Simulation summary

formula, space group, theory, result
tetragonal LiLaCoAl2, "P4/mmm, No. 123", PBEsol, average volume per atom 18.9 A^3/atom
orthorhombic NbWRuC3, "Amm2, No. 38", r2SCAN, "D(E) averaged from about 0.2 eV below to about 0.2 eV above EF 0.272 states/eV per atom; direction-averaged ωp 3.005 eV; bulk resistivity × MFP, directional mean 20.81 10⁻¹⁶ Ω m²"